triclinic C14H18O2 [#2]
functional: r²SCAN+rVV10
mean electron effective mass: 8.90 electron masses

cubic Mn2GaS4 [#227]
functional: DFT-r2SCAN
magnetisation: 0.79 T
spin polarisation at Fermi level: 93 %

orthorhombic Mn2CoB2 [#65]
functional: DFT-r2SCAN
colour CIELAB (L*): 77
colour CIELAB (a*): 0.00
colour CIELAB (b*): 4
colour CIELAB (C*): 4

YScAg4 [Cmmm]
functional: DFT-r2SCAN
electrons per atom (filled shells, Y 4d): 2.4
band centre from the Fermi level (filled shells, Y 4d): -2.30 eV
electrons per atom (filled shells, Sc 3d): 1.8
band centre from the Fermi level (filled shells, Sc 3d): -1.82 eV
electrons per atom (filled shells, Ag 4d): 9.8
band centre from the Fermi level (filled shells, Ag 4d): -5.21 eV